Q: What does LDA give for monoclinic GaGeSiO6 (#3)?
A: The cell volume per atom is 16.1 Å³ per atom.